the reactant complex of the gas-phase insertion MoCp2Cl2 + SiH2 → Mo(SiH2Cl)Cp2Cl (singlet) was studied in ωB97X-D3(BJ), where its r(Mo–Cl) of the scissile bond equals 2.47 Å, its Mayer bond order of the Mo–Cl bond broken in the reaction equals 0.73, its Mo-Si internuclear distance for the bond formed in going from reactants to products equals 3.76 Å, its Mayer bond order of the Mo–Si bond formed in the reaction equals 0.06, its Si-Cl internuclear distance for the bond formed in going from reactants to products equals 2.33 Å and its Mayer bond order of the Si–Cl bond formed in the reaction equals 0.62.

rutile SnO2(110) hydroxylated with 4.7 terminal + 4.7 bridging OH nm⁻², with 2.3 OH nm⁻² exchanged for Br (1.29 nm² cell) was studied in RPBE//r2SCAN+rVV10 (remark: sensitive to the slab's thickness), where its vacuum level offset between the modified and unmodified surfaces (modified minus unmodified), referenced to the bulk-like region of the slab equals 0.47 eV.

Fe on Ti's site in rutile TiO2 in P42/mnm (net spin 4 μB at charge 0 and 5 μB at charge -1) was studied in DFT-r2SCAN (remark: depends on the cell's size; such values missed their lab check), where its reorganisation energy λ for q = 0, starting at the q = -1 equilibrium geometry equals 0.89 eV, its Huang–Rhys S of the final charge state 0 after a vertical transition at the geometry of charge state -1 equals 18, its ħΩ (charge 0, 0/-1 configuration coordinate) equals 43 meV, its reorganisation energy λ for q = -1, starting at the q = 0 equilibrium geometry equals 1.14 eV, its Huang–Rhys S of the final charge state -1 after a vertical transition at the geometry of charge state 0 equals 23 and its ħΩ (charge -1, 0/-1 configuration coordinate) equals 44 meV.

Within DFT-r2SCAN, B trapped at a vacancy of Al in Mo3Al in Pm-3n (B next to 12 Mo) (remark: not checked against measurements) is found to have a ZPE-uncorrected E_bind(B_i–vacancy) with attraction taken as positive of 4.42 eV and an interstitial B–vacancy binding energy including zero-point energy (positive = attractive) of 4.50 eV.

acid hydrolysis of the Cd–Se bond in the CdSe cluster model Cd(OH)(H2O)2-SeH by aqueous H3O⁺ (3 further explicit waters, etchant at 1 mol/L, hydrolysis) was studied in B3LYP-D4/C-PCM (remark: this method missed its lab check; a structure keeps a stray imaginary mode; the metal has fewer neighbors than in many solids, so may react far more easily than its film; the metal may hold too few waters; ωB97M-V's barriers on metals are below measured ones), where its ΔG at 25 °C from the lower to the upper of the two points defining the ωB97M-V barrier equals 56.2 kJ mol⁻¹.

Within harmonic transition-state theory on optB88-vdW//rev-vdW-DF2, MoO2F2* → MoO2F* + F* on Mo(110) already carrying 10.7 × 10¹⁴ CO/cm² (1.12 nm² cell) (remark: the same calculation in rev-vdW-DF2 missed its lab check on clean surfaces' barriers; the barrier may be too high, as the path starts above the reactants' lowest state; the layer rearranges into a higher form than its reference, and a lower one may exist; may be too fast, as any rise to the separated fragments isn't counted) is found to have a base-10 logarithm of the forward reaction rate constant in s⁻¹ at 200 °C of -2.0, a base-10 logarithm of the forward reaction rate constant in s⁻¹ at 300 °C of 0.5 and a base-10 logarithm of the forward reaction rate constant in s⁻¹ at 400 °C of 2.2.

Within DFT-PBEsol, the band of the O-H stretch of OH bonded to Hf (the 3rd highest in wavenumber of 3 such; one mode per cell) at the reacting site before the step Hf-O-H* + SiMe3(NMe2) → Hf-O-SiMe3* + HNMe2 (earlier: HfCl4 binds at O-H and loses Cl as HCl, then H2O replaces the grafted group's Cl with OH, releasing HCl (three times)) on Q³ α-cristobalite SiO2(101) surface (4.9 SiOH nm⁻²) (1.6 nm² cell) (remark: not checked against measurements; rough, from few k-points) is found to have an IR band intensity per simulation cell (sum over both field directions parallel to the surface) of 44 km/mol.

Te diffusion along the Σ11 [1-10] symmetric tilt boundary with a (113) boundary plane in fcc Rh was studied in DFT-r2SCAN (remark: this method missed its lab check), where its diffusion barrier of the Te_RhV_Rh pair along [1-10] equals 1.25 eV and its diffusion barrier of the Te_RhV_Rh pair along [33-2] equals 2.10 eV.

The reaction Ga* + 3 HCl(g) + 2 NMe3(g) → Ga vacancy holding 3 H + GaCl3(NMe3)2(g) at a top Ga atom (originally bonded to 3 O) on bare beta-Ga2O3(010) (1.37 nm² cell) was studied in RPBE//r2SCAN+rVV10 (remark: not checked against measurements; the surface is metastable, as it has a lower form), where its energy of the overall reaction per atom removed equals -4.94 eV.

One impact of a neutral 50 eV Ar atom on β-Si3N4(0001) carrying 6.0 Si–H/nm² and 6.0 NH/nm² (incident along the normal, on a line that passes 0.10 Å from H 0.6 Å above the top and 0.53 Å from N 0.2 Å below the top, slab at 0 K) was studied in RPBE on r2SCAN geometries (remark: not checked against measurements; a longer run might end differently; one trajectory, not a mean), where its E(relaxed slab) + E(departed species at rest) − E(initial slab) − E(free projectile) equals 9.03 eV.

a Nb monomer on Ta(100) was studied in r2SCAN+rVV10 (remark: this method missed its lab check on metal adatoms), where its adsorption energy referenced to the isolated gas-phase atom (negative if bound) equals -6.094 eV.

Within rev-vdW-DF2, the band of the antisymmetric C-F stretch of CF bonded to C and two F (the higher in wavenumber of 2 such; one mode per cell) at the reacting site after the step OH* + CF3COOH → O2CCF3* + H2O on hydroxylated m-HfO2(-111) surface (OH coverage: 2.3 nm⁻² terminal, 2.3 nm⁻² bridging) (1.3 nm² cell) (remark: not checked against measurements; the product may have lower forms) is found to have an out-of-plane IR intensity per cell of 190 km/mol.